* LiBa2UO4N [#67]: r²SCAN frequency of the highest optical mode at q = 0 neglecting LO–TO splitting 819 cm-1, ratio of strongest-line to total infrared intensity (I_max/I_tot) 42 %, IIR of the most intense line 4470 km/mol per formula unit, total integrated infrared absorption intensity per unit volume 71.42 km/mol per Å³, position of the strongest IR band 590 cm-1
* CsTbO2 [#194]: r2SCAN+rVV10 frequency of the highest optical mode at q = 0 neglecting LO–TO splitting 479 cm-1, position of the strongest IR band 227 cm-1, ratio of strongest-line to total infrared intensity (I_max/I_tot) 71 %, IIR of the most intense line 1988 km/mol per formula unit, total integrated infrared absorption intensity per unit volume 37.81 km/mol per Å³
* BeMoO4 [#82]: r²SCAN frequency of the highest optical mode at q = 0 neglecting LO–TO splitting 1051 cm-1, dominant Raman peak position (700–1400 cm⁻¹ window) 1051 cm-1, Raman scattering efficiency of the strongest peak in the 700–1400 cm⁻¹ range 237.9 10⁻⁹ per cm and steradian, area of the most intense Raman band in the 700–1400 cm⁻¹ range as a percentage of the full-spectrum area 52 %, total Raman dS/dΩ (non-LO modes, 700–1400 cm⁻¹) 296.1 10⁻⁹ per cm and steradian
* Sc2Pt6Zn11 [#166]: r²SCAN frequency of the highest optical mode at q = 0 neglecting LO–TO splitting 291 cm-1, wavenumber of the softest optical phonon 27 cm-1, frequency ω for in-phase motion of scandium and its periodic copies 158 cm-1